HSE06-D3(BJ)//r2SCAN+rVV10 gives the reaction Ru(dmpd)* + H2 → RuH* + Hdmpd on amorphous HfO2 surface with 6.7 OH per nm², after ligand-exchange chemisorption O-H* + Ru(dmpd)2 → O-Ru(dmpd)* + Hdmpd (1.19 nm² of surface per supercell) (remark: not checked against measurements; a structure isn't fully relaxed; one patch of a glass that a learned potential made; the precursor's own reaction is doubtful; the reference surface relaxed to a lower form) a reaction energy (from the separated reactants to the separated products) of 3.11 eV and a desorption energy of the gaseous product of 3.30 eV.